Computed values

According to a collision-limit estimate on CCSD(T)//PBE0-D3(BJ), the gas-phase reaction VCl4 → VCl3 + Cl (remark: not checked against measurements; the program warned about an electronic state) has a log10 of an upper bound on the high-pressure rate constant in s⁻¹ (200 °C) of -15.5, a log10 of an upper bound on the high-pressure rate constant in s⁻¹ (300 °C) of -9.8 and a log10 of an upper bound on the high-pressure rate constant in s⁻¹ (400 °C) of -5.8.
At the level of a collision-limit estimate on r²SCAN-D4//PBE0-D3(BJ), the gas-phase reaction Mo(CO)5(NCMe) → Mo(CO)4(NCMe) + CO (NCMe: acetonitrile) (remark: not checked against measurements) shows a log10 of an upper bound on the high-pressure rate constant in s⁻¹ (200 °C) of 0.6, a log10 of an upper bound on the high-pressure rate constant in s⁻¹ (300 °C) of 3.7 and a log10 of an upper bound on the high-pressure rate constant in s⁻¹ (400 °C) of 5.9.
According to a collision-limit estimate on PBE0-D3(BJ), the gas-phase reaction Al(SiH3)Cl2 → Al(SiH3)Cl + Cl (remark: not checked against measurements) has a log10 of an upper bound on the high-pressure rate constant in s⁻¹ (200 °C) of -35.1, a log10 of an upper bound on the high-pressure rate constant in s⁻¹ (300 °C) of -26.0 and a log10 of an upper bound on the high-pressure rate constant in s⁻¹ (400 °C) of -19.6.
According to a collision-limit estimate on r²SCAN-D4//PBE0-D3(BJ), the gas-phase reaction ZrCl(OMe)3 → ZrCl(OMe)2 + OMe (remark: not checked against measurements) has a log10 of an upper bound on the high-pressure rate constant in s⁻¹ (200 °C) of -30.4, a log10 of an upper bound on the high-pressure rate constant in s⁻¹ (300 °C) of -21.7 and a log10 of an upper bound on the high-pressure rate constant in s⁻¹ (400 °C) of -15.5.
According to a collision-limit estimate on r²SCAN-D4//PBE0-D3(BJ), the gas-phase reaction SnCl3(NSi2H6) → SnCl3 + NSi2H6 (NSi2H6: disilylamido) (remark: not checked against measurements) has a log10 of an upper bound on the high-pressure rate constant in s⁻¹ (400 °C) of -2.6.
According to a collision-limit estimate on r²SCAN-D4//PBE0-D3(BJ), the gas-phase reaction Mn(CF3)(CO)5 → Mn(CO)5 + CF3 (remark: not checked against measurements) has a log10 of an upper bound on the high-pressure rate constant in s⁻¹ (200 °C) of -4.1, a log10 of an upper bound on the high-pressure rate constant in s⁻¹ (300 °C) of 0.0 and a log10 of an upper bound on the high-pressure rate constant in s⁻¹ (400 °C) of 2.9.
According to a collision-limit estimate on ωB97M(2)//PBE0-D3(BJ), the gas-phase reaction Os(CO)4 → Os(CO)3 + CO (remark: not checked against measurements) has a log10 of an upper bound on the high-pressure rate constant in s⁻¹ (200 °C) of -4.4, a log10 of an upper bound on the high-pressure rate constant in s⁻¹ (300 °C) of -0.4 and a log10 of an upper bound on the high-pressure rate constant in s⁻¹ (400 °C) of 2.4.
At the level of a collision-limit estimate on r²SCAN-D4//PBE0-D3(BJ), the gas-phase reaction WCl5(NH3) → WCl5 + NH3 (remark: not checked against measurements; spin-orbit coupling is treated only roughly) shows a log10 of an upper bound on the high-pressure rate constant in s⁻¹ (200 °C) of 5.2, a log10 of an upper bound on the high-pressure rate constant in s⁻¹ (300 °C) of 7.3 and a log10 of an upper bound on the high-pressure rate constant in s⁻¹ (400 °C) of 8.8.
At the level of a collision-limit estimate on CCSD(T)//PBE0-D3(BJ), the gas-phase reaction Ta(allyl)Cl4 → TaCl4 + allyl (remark: not checked against measurements; the program warned about an electronic state) shows a log10 of an upper bound on the high-pressure rate constant in s⁻¹ (200 °C) of -1.1.